{"formula": "a-Si3N4 with 4.3 F/nm² and 4.3 NH/nm²", "case": "reaction N-H* + RuO4 → N-RuO3(OH)*, 1.16 nm² cell", "xc": "rev-vdW-DF2//r2SCAN+rVV10", "remark": "not checked against measurements; a structure isn't fully relaxed; its edge-sharing tetrahedra may be unusually reactive; one patch of a glass that a learned potential made; the slab has a lower form", "energy of the adsorbed products relative to the separated reactants [eV]": 0.64}
{"formula": "amorphous Ta2O5 with 4.7 OH per nm²", "case": "reaction MoCl5 → MoCl4* + Cl* at a full inhibitor layer of butanethiol (bound by BuSH + OH* → C4H9S* + H2O; 3.1 per nm²), 1.27 nm² cell", "xc": "r2SCAN+rVV10", "remark": "not checked against measurements; one patch of a glass that a learned potential made; other bonds change too; the slab has a lower form", "energy of the adsorbed products relative to the separated reactants [eV]": -0.95}
{"formula": "reaction Al(N(CH3)2)(CH3)2* → Al(N(CH3)2)(CH3)* + CH3* on Mo(321)", "xc": "r2SCAN+rVV10//rev-vdW-DF2", "remark": "this method puts whole depositions too far uphill", "ΔE_rxn (species adsorbed separately) [eV]": -0.67}
{"formula": "TiN(111), with a full layer of O in the places of the next N, and H on one O in three, carrying the product of O-H* + MoCl5 → O-MoCl4* + HCl", "case": "reaction MoCl4* + H2 → MoHCl3* + HCl, 0.93 nm² cell", "xc": "rev-vdW-DF2//r2SCAN+rVV10", "remark": "not checked against measurements; the precursor's own reaction is doubtful", "reaction energy between isolated reactants and isolated products [eV]": 1.09}
{"formula": "dissociation of adsorbed Nb(CH3)3 into adsorbed Nb(CH3)2 and CH3 on the Si-terminated NbSi2(10-12) surface", "xc": "optB88-vdW//rev-vdW-DF2", "remark": "this method puts whole depositions too far uphill; the surface itself rearranges; a bond is so stretched that an adsorbate may be little more than its pieces", "ΔE_rxn (species adsorbed separately) [eV]": -0.76}
{"formula": "W(CO)4* dissociation into W(CO)3* and CO* on W(110)", "xc": "RPBE//rev-vdW-DF2", "remark": "this method puts whole depositions too far uphill", "ΔE_rxn (species adsorbed separately) [eV]": 0.25}
{"formula": "splitting of adsorbed SiClN(C(CH3)(NCH3))(CH3) into surface-bound SiCl and N,N'-dimethylacetamidinate fragments on the CsCl-type RuSi(110) face terminated by both ruthenium and silicon", "case": "Me-amd: N,N'-dimethylacetamidinate", "xc": "RPBE//rev-vdW-DF2", "remark": "not checked against measurements", "ΔE_rxn (species adsorbed separately) [eV]": 0.36}
{"formula": "a-HfO2 with an OH site density of 6.7 sites/nm²", "case": "reaction [C6H5N]H* + HfCp(NMe2)3 → [C6H5N]Hf(C5H5)(NMe2)2* + HNMe2 (HfCp(NMe2)3 = (cyclopentadienyl)tris(dimethylamido)hafnium) at a full inhibitor layer of aniline (bound by aniline + OH* → C6H6N* + H2O; 4.2 per nm²), less one molecule per cell,, 1.19 nm² cell", "xc": "optB88-vdW//r2SCAN+rVV10", "remark": "not checked against measurements; one patch of a glass that a learned potential made; the separated products may be too high", "reaction energy between isolated reactants and isolated products [eV]": -0.09}
{"formula": "MoSi2(110) surface step MoBr4(a) → MoBr3(a) + Br(a) (tetragonal phase, Mo/Si-terminated)", "xc": "r2SCAN+rVV10//rev-vdW-DF2", "remark": "this method puts whole depositions too far uphill", "ΔE_rxn (species adsorbed separately) [eV]": 0.55}
{"formula": "elementary step MoI4* + SiH3* → MoI3* + SiH3I* on Si-terminated Mo3Si(110)", "xc": "optB88-vdW//rev-vdW-DF2", "remark": "this method puts whole depositions too far uphill", "ΔE_rxn (species adsorbed separately) [eV]": -0.60}
{"formula": "cleavage of oxygen from surface-bound WO2Cl, with WOCl and O both staying adsorbed, on tetragonal WSi2(112) terminated by silicon", "xc": "r2SCAN+rVV10//rev-vdW-DF2", "remark": "this method puts whole depositions too far uphill; the surface itself rearranges", "ΔE_rxn (species adsorbed separately) [eV]": -0.05}
{"formula": "the reaction Al(CH3)2Cl* → Al(CH3)Cl* + CH3* on Al/Ir-terminated IrAl(110)", "xc": "RPBE//rev-vdW-DF2", "remark": "this method puts whole depositions too far uphill", "ΔE_rxn (species adsorbed separately) [eV]": -0.32}